| Crystal | Symmetry | System | Theory | Result |
|---|---|---|---|---|
| MgCd2TeO6 | P21/c | - | r2SCAN meta-GGA | hole mass in the heaviest direction 5.21 mₑ; holes' distance to the next band at their edge 0.16 eV; electrons' least distance to the next band, among the states near their edge 2.40 eV; holes' least distance to the next band, among the states near their edge 0.02 eV; distance from the electrons' edge to the other spin's 0.00 eV; distance from the holes' edge to the other spin's 0.00 eV |
| AgHf4N3 | R-3m | - | PBEsol, at 300 K with vibrations | volume at 300 K with vibrations by PBEsol 13.65 Å³ per atom |
| BaMo6S8 | R-3, rhombohedral | wavelength: 555, thickness: 200 | r2SCAN meta-GGA | reflectance at 555 nm 43 %; plasmonic quality −ε1/ε2 at 555 nm 0.00; lightness L* 71; redness a* -5; yellowness b* 2; chroma C* 5 |
| CsCON | R-3c, rhombohedral | - | HSE06 hybrid DFT | theoretical least direct gap 5.63 eV |
| NaAuZn | Pnma, orthorhombic | - | r2SCAN+rVV10 | share of sunlight that a flat surface absorbs 29 %; plasmonic quality −ε1/ε2 at 633 nm 0.69; reflectance at 633 nm 66 %; transmittance of daylight through a film 10 nm thick 29 %; contrast of the reflectance between polarisations at 633 nm 14 points |
| NaCu3O2 | R-3m, rhombohedral | - | r2SCAN meta-GGA | formation energy -0.71 eV per atom |
| Y5In3 | I4/mcm, tetragonal | - | r2SCAN meta-GGA | volume 28.6 Å³ per atom |
| CaI2 | P-3m1, trigonal | window: 50 400 | r2SCAN+rVV10 | strongest Raman line between 50 and 400 cm⁻¹ 97 cm⁻¹; scattering efficiency of the strongest Raman line between 50 and 400 cm⁻¹ 357.7 10⁻⁹ per cm and steradian; scattering efficiency of all the Raman lines between 50 and 400 cm⁻¹, longitudinal ones aside 370.8 10⁻⁹ per cm and steradian; share of the strongest Raman line between 50 and 400 cm⁻¹ in the area of all above 50 cm⁻¹, longitudinal ones aside 96 %; highest vibration at Γ, without the longitudinal shift 208 cm⁻¹ |